[rev-vdW-DF2] SiH₃N(CH₃)₂* → SiH₂N(CH₃)₂* + H* on the Si-terminated Mo₃Si(110) surface with 3.7 PF₃/nm² preadsorbed, slab area 1.35 × 10⁻¹⁴ cm² per cell (remark: the layer rearranges into a higher form than its reference, and a lower one may exist): Si-H distance in the transition state (breaking bond) = 2.28 Å, magnitude of the transition state's imaginary frequency (rigid slab) = 503 cm-1, net Bader charge on the adsorbate in the transition state = -0.48 e, zero-point correction to the forward barrier = -0.07 eV
[rev-vdW-DF2] Si₂H₆(ads) → SiH₃SiH₂(ads) + H(ads) on WSi₂(112) (tetragonal, Si termination, O precoverage 12.9 nm⁻²), slab area 1.24 × 10⁻¹⁴ cm² per cell (remark: the surface itself rearranges; may include a further rebuilding of the surface): Si-H distance in the transition state (breaking bond) = 2.12 Å, magnitude of the transition state's imaginary frequency (rigid slab) = 1115 cm-1, net Bader charge on the adsorbate in the transition state = -0.32 e, zero-point correction to the forward barrier = -0.06 eV
[rev-vdW-DF2] step Si₂H₆* → SiH₃SiH₂* + H* on Cp-precovered CoSi(100) (Co/Si termination, 1.9 Cp nm⁻²), slab area 1.56 × 10⁻¹⁴ cm² per cell: Si-H distance in the transition state (breaking bond) = 2.53 Å, magnitude of the transition state's imaginary frequency (rigid slab) = 412 cm-1, net Bader charge on the adsorbate in the transition state = -0.19 e, zero-point correction to the forward barrier = -0.05 eV